At the MACE-MPA-0 (machine-learned potential) level, HfTa₂O₆ (space group #164) (remark: doubtful: it relaxed to a cell whose proportions differ from the given one's by over 8%) shows an atomic volume of 10.6 Å³ per atom.
At the SevenNet-0 (machine-learned potential) level, SrCuOS (space group #47) shows an atomic volume of 17.7 Å³ per atom.
At the DFT-PBEsol level, Li₄PCl (space group #166) (+1% (0001) biaxial strain) shows an atomic volume of 18.3 Å³ per atom.
At the DFT (LDA) level, InBaH3 (space group Pm-3m) shows an atomic volume of 14.7 Å³ per atom.